Simulation summary

r²SCAN with HSE06 band edges run on monoclinic CdBiS2Br in C2/m, Tb_Cd defect, site 2c at 0 0 0.5, in the growth that favours it most (remark: further charges may be stable) finished: formation energy with the Fermi level at midgap = -0.31 eV
r²SCAN with HSE06 band edges run on beta-calcium tetraborate, H_i defect finished: (−/+) defect level above the top of the valence band = 4.87 eV, (−/+) defect level below the bottom of the conduction band = 3.72 eV
r²SCAN run on monoclinic NaCu2Se2O10H2(20-3) slab in C2/m, terminated by OH (out of O5H) over 4 O (out of O5H) and Se finished: γ_avg = 0.26 J m-2, surface LUMO depth below the bulk conduction band minimum = 0.20 eV, azimuthally averaged mean surface stress (tensile > 0) = 0.4 N/m
r²SCAN+U+rVV10 run on tetragonal CrO5P in P4/n finished: m(Cr) = 0.83 Bohr magnetons
r²SCAN with HSE06 band edges run on ZrO2 in P42/nmc, N on O's site, in the growth that favours it most (remark: further charges may be stable) finished: formation energy with the Fermi level at midgap = 1.39 eV
r²SCAN run on rhombohedral NiFeTi2Sb2(10-11) slab in R3m, terminated by Ti over Sb and Fe, from the bulk band edges finished: E_vac − E_CBM = 2.6 eV
r²SCAN with HSE06 band edges run on triclinic Mo4Na3K5O16 in P1, Na_i defect (remark: further charges may be stable) finished: 0–0 transition energy for hole capture starting from charge state 0 = 4.01 eV, dFC (hole capture, initial charge state 0) = 1.25 eV, avg. phonon energy (h⁺ capture at q = 0) = 71 meV, lower-bound Huang-Rhys factor for capture of a hole by the defect with charge 0 = 17.5, classical activation energy for non-radiative capture of a hole by the defect with charge 0 = 1.52 eV, peak photon energy emitted if hole capture by the 0 charge state is radiative = 2.76 eV
r²SCAN with HSE06 band edges run on triclinic sodium metaphosphate in P-1, F_O defect, site 2i at 0.13 0.73 0.51 finished: 0–0 transition energy for hole capture starting from charge state -1 = 3.96 eV, dFC (hole capture, initial charge state -1) = 2.25 eV, avg. phonon energy (h⁺ capture at q = -1) = 59 meV, lower-bound Huang-Rhys factor for capture of a hole by the defect with charge -1 = 38.4, classical activation energy for non-radiative capture of a hole by the defect with charge -1 = 0.32 eV, peak photon energy emitted if hole capture by the -1 charge state is radiative = 1.70 eV
HSE06 run on alpha-Gd2NCl3(100) slab, terminated by Cl over Gd, from the bulk band edges finished: E_vac − E_CBM = 2.8 eV
r²SCAN+U+rVV10 run on monoclinic PtFeBr6 in C2/c finished: net moment μ_net of the free-standing layer = 4 μB per formula unit, monolayer thickness excluding van der Waals radii = 2.91 angstrom, monolayer strain on release from the crystal = 0.0 %, repeat distance per layer in the bulk = 5.99 angstrom, nearest atom-pair distance across the interlayer gap = 3.76 angstrom
HSE06 run on YVO4 in I41/amd, Mo on V's site (remark: further charges may be stable) finished: (0/+) defect level above the top of the valence band = 3.92 eV, (0/+) defect level below the bottom of the conduction band = 0.65 eV
HSE06 run on rhombohedral Al4B6O15 in R3, N_O defect, site 9b at 0.15 0.12 0.86 (remark: further charges may be stable) finished: (−/0) defect level above the top of the valence band = 3.31 eV, (−/0) defect level below the bottom of the conduction band = 4.45 eV
r²SCAN run on rhombohedral Zn3Cu6As4S12(10-11) slab in R3, terminated by S over Cu and Zn finished: work function Φ = 5.8 eV
r²SCAN run on monoclinic hafnia in P2_1/c, V_Hf defect (remark: v_Hf(+1) can rearrange into a lower defect; the host may rearrange around v_Hf(+1); a lower state of v_Hf(+1) may be missing; the host may rearrange around v_Hf(0)) finished: (0/+) defect level above the top of the valence band = -0.04 eV
r²SCAN run on Ba2EuReO6 in Fm-3m finished: first-neighbor distance r(Re–O) = 1.94 angstrom, first-neighbor distance r(Eu–O) = 2.32 angstrom, first-neighbor distance r(Ba–O) = 3.01 angstrom
r²SCAN run on paramontroseite VO2 in Pnma finished: first-neighbor distance r(V–O) = 1.84 angstrom
r²SCAN run on epsilon1-Cu3Ge in Pmmn, dilute As solute (remark: it replaces Ge; with a chemical potential of 0.0 eV for the replaced atom) finished: heat of solution with respect to the pure elemental solute = 0.18 eV
r²SCAN run on phase II cesium nitrate(11-20) slab, terminated by O over 2 O and Cs3N3O2 and, on the other side, terminated by 2 O over O and Cs3N2O finished: γ_avg = 0.17 J m-2, offset of occupied surface levels above the VB edge = 0.43 eV, azimuthally averaged mean surface stress (tensile > 0) = 0.1 N/m
r²SCAN run on BaIrGe3 in I4mm, (001) surface, ending in half a plane of Ba over Ge and, on the other side, ending in half a plane of Ba over Ir finished: γ_avg = 1.10 J m-2, azimuthally averaged mean surface stress (tensile > 0) = 0.9 N/m
r²SCAN run on η-Cu3Ti3O(110) slab, terminated by a half layer of Cu over 2 Ti and, on the other side, terminated by a half layer of Cu over Ti2Cu3O finished: γ_avg = 1.99 J m-2, azimuthally averaged mean surface stress (tensile > 0) = 1.5 N/m
r²SCAN with HSE06 band edges run on monoclinic BaPdP2O8 in C2/m, V_Pd defect finished: number of unpaired electrons in the 0 charge state = 2, number of unpaired electrons in the -1 charge state = 1, number of unpaired electrons in the -2 charge state = 2, number of unpaired electrons in the -3 charge state = 1
HSE06 run on Y3BiO3 in C2/m, O vacancy, site 4i at 0.34 0 0.99 (remark: further charges may be stable) finished: (−/0) defect level above the top of the valence band = 0.41 eV, (−/0) defect level below the bottom of the conduction band = 0.30 eV, (2−/−) defect level above the top of the valence band = 0.47 eV, (2−/−) defect level below the bottom of the conduction band = 0.24 eV
r²SCAN with HSE06 band edges run on pyrochlore-type scandium disilicate, Al_Si defect, in the growth that favours it most (remark: further charges may be stable) finished: formation energy at the VBM for charge state +1 = 1.94 eV, formation energy at the VBM for charge state 0 = 1.62 eV, formation energy at the VBM for charge state -1 = 2.43 eV
HSE06 run on monoclinic Al2Cu2TeSe3(110) slab in C2, terminated by Cu over Se, from the bulk band edges finished: ionisation energy = 5.7 eV
r²SCAN+rVV10 with HSE06 band edges run on orthorhombic CdCu2GeTe2Se2 in Fmm2, F_Se defect, in the growth that favours it most finished: formation energy at the VBM for charge state +1 = 1.24 eV, formation energy at the VBM for charge state -1 = 2.10 eV
r²SCAN run on TiHfCu in I4/mmm, random substitutional alloy finished: heat of mixing = 24.6 meV/atom, regular-solution interaction parameter = 0.147 eV per shared site, mass per unit volume = 9.49 g/cc, excess volume over the linear Vegard interpolation between end members = 0.6 %
r²SCAN+rVV10 run on triclinic PdSr3Ba in P-1 finished: exfoliation energy without layer relaxation = 51.4 meV/Å^2, repeat distance per layer in the bulk = 7.56 angstrom, nearest atom-pair distance across the interlayer gap = 4.40 angstrom
r²SCAN run on monoclinic terbium oxyhydroxide(10-1) slab in P2_1/m, terminated by H over O (remark: 4f levels left out) finished: mean tensile surface stress (τ11 + τ22)/2 = 1.3 N/m
r²SCAN with HSE06 band edges run on monoclinic Zn2Si2AsP3 in C2, Ho_Zn defect finished: N_unpaired (excluding 4f, q = +1) = 0.00, N_unpaired (excluding 4f, q = 0) = 1
DD-RSH-CAM run on titanite-type TaAlCaO5, Si_Al defect (remark: further charges may be stable) finished: (0/+) defect level above the top of the valence band = 6.20 eV, (0/+) defect level below the bottom of the conduction band = 1.06 eV
r²SCAN with HSE06 band edges run on cubic zinc peroxide, F_O defect, in equilibrium with the phases into which the crystal would decompose (remark: further charges may be stable) finished: formation energy with the Fermi level at midgap = -0.36 eV
DD-RSH-CAM run on orthorhombic TaZn2N3 in Cmc2_1, W_Ta defect finished: (0/+) defect level above the top of the valence band = 3.06 eV, (0/+) defect level below the bottom of the conduction band = 0.98 eV, (−/0) defect level above the top of the valence band = 3.44 eV, (−/0) defect level below the bottom of the conduction band = 0.61 eV